r²SCAN run on WFe4Ir in F-43m, cubic finished: density of states at the Fermi level = 0.64 per eV per atom
r²SCAN run on TaPd6Cu5 in Cmmm finished: ⟨ε_2^inter⟩ (800–2500 nm) = 38
r2SCAN with spin–orbit coupling run on Na2ThGeS4 in P2/m finished: valence-band spin splitting = 0.00 meV, valence-band spin-splitting coefficient α = 0.00 eV Å, conduction band spin-splitting energy = 0.00 meV, SOC-induced spin-splitting parameter α (conduction band) = 0.00 eV Å
r²SCAN run on K2Li4AsP in Pmm2, orthorhombic finished: enthalpy of formation = -0.69 eV/atom
r2SCAN+U run on La2NiIrO6 in P-1, triclinic finished: average Bader volume of La = 17.5 Å³, average Bader volume of Ni = 8.3 Å³, average Bader volume of Ir = 11.8 Å³, average Bader volume of O = 11.4 Å³
HSE06 run on MnPO3F·2H2O in P-1, triclinic finished: theoretical electronic band gap = 5.38 eV
r2SCAN+U run on Rb2Pu3O8(SeO3)2 in P-1, triclinic finished: volume per atom = 17.9 Å^3/atom
r²SCAN run on Zr3Ni20B6 in Fm-3m, cubic finished: density of states at the Fermi level = 0.65 per eV per atom
r²SCAN run on CePtGe2 in Immm, orthorhombic finished: Bader partial charge averaged over Ce sites = 1.55 e, Bader partial charge averaged over Pt sites = -1.23 e, Bader partial charge averaged over Ge sites = -0.16 e
r²SCAN run on LaPO4 in P6222, hexagonal finished: valence-band separation E_v1 − E_v2 = 0.03 eV
r²SCAN run on Au2F in C2, monoclinic finished: absorption cross section per unit volume of a small sphere in water from 400 to 700 nm = 25 μm²/μm³, absorption cross section per unit volume of a small sphere in water from 700 to 1350 nm = 8.6 μm²/μm³
r²SCAN run on V5Sb4 in I4/m finished: logarithmic derivative of the magnetic moment with respect to volume = 1.08, K = 65.2 GPa